DFT results

compound & space group & functional & mean surface energy of the equilibrium shape [J/m²] & share of the equilibrium shape on its main form of face [%] & flatness of the equilibrium shape & elongation of the equilibrium shape & sphericity of the equilibrium shape & formation energy of a 5 nm particle [eV per atom] \\
\hline
monoclinic CaO8V2Zr & #15 & r2SCAN+rVV10 & 0.89 & 24 & 1 & 1.49 & 0.897 & -3.024 \\
ZrNiIr & Imma & r²SCAN & 2.25 & 17 & 1.01 & 1.01 & 0.98 & -0.405 \\